[DFT-PBEsol] SiO2(101) (α-cristobalite, 4.9 single silanols/nm²), band of the antisymmetric Hf-N stretch of N bonded to two C and Hf (mixed with the rock of CH3 bonded to N; symmetric N-C stretch of CH3 bonded to N; one mode per cell) at the reacting site after the step O-H* + HfCp(NMe2)3 → O-Hf(NMe2)3* + CpH, 1.6 nm² supercell (remark: the product may have lower forms): mean length of the stretching bonds = 2.033 Å